ordered Ge0.25Si0.75 (R3m)
functional: PET-OMAD-S (machine-learned potential)
frequency of the lowest Γ-point optical mode (negative values denote imaginary frequencies): 84.78 cm^-1

BCT-ZnO
functional: PET-OMat-S (machine-learned potential)
frequency of the lowest Γ-point optical mode (negative values denote imaginary frequencies): 55.04 cm^-1

ScAlO3 (I4/mcm)
functional: MACE-MPA-0 (machine-learned potential)
frequency of the lowest Γ-point optical mode (negative values denote imaginary frequencies): -293.9 cm^-1

Cs4HgP2 (R-3m)
functional: PBEsol
frequency of the lowest Γ-point optical mode (negative values denote imaginary frequencies): 32.16 cm^-1